Computed values

With DFT (PBEsol), we obtain for atomic oxygen adsorbed on the (111) surface of platinum (Fm-3m, No. 225) (unreconstructed stepped (332) surface, 12.8 Å wide terraces, close-packed B steps with triangular microfacets, O adsorbed in hcp hollows at the step every 8.3 Å, each bound to 1 edge Pt and 2 terrace Pt) (remark: not checked against measurements; on a coarse k-mesh; may be a saddle) a relative energy (lowest-energy step site set to zero) of 0.46 eV. Calculations on atomic selenium adsorbed on the (111) surface of copper (Fm-3m, No. 225) (unreconstructed, with the A step (close-packed, with a square microfacet), on the vicinal (557) surface with terraces 12.4 Å wide, one Se per 7.6 Å of step, with Se at the step, bonded to 1 Cu of the step's foot, 2 Cu of the terrace and 1 Cu of the step's edge) with DFT (PBEsol) (remark: not checked against measurements; on a coarse k-mesh; may be a saddle) yield a relative energy (lowest-energy step site set to zero) of 0.47 eV. With DFT (PBEsol), we obtain for atomic chlorine adsorbed on the (110) surface of molybdenum (Im-3m, No. 229) (surface: vicinal (5 4 -1), unreconstructed, step direction: [1-11], terrace width: 11.5 Å, coverage: 1 Cl per 8.1 Å of step, site: step, Mo neighbors: 2 terrace + 1 step foot) (remark: not checked against measurements; on a coarse k-mesh; may be a saddle) a relative energy (lowest-energy step site set to zero) of 0.62 eV. Calculations on atomic carbon adsorbed on the (0001) surface of ruthenium (P63/mmc, No. 194) (non-reconstructed (01-19) vicinal with terraces of mean width 10.5 Å bounded alternately by A and B steps, C decorating the close-packed A step (square-faceted riser) at a line density of 1 per 8.1 Å, hcp hollow site with 2 step-edge and 1 terrace Ru neighbors) with DFT (PBEsol) (remark: not checked against measurements; on a coarse k-mesh; may be a saddle) yield a relative energy (lowest-energy step site set to zero) of 0.16 eV.